DFT results

At the r²SCAN level, rhombohedral Ga3AlAs3Sb (R3m, #160) shows a hole mass (harmonic mean over directions) of 0.129 m_e.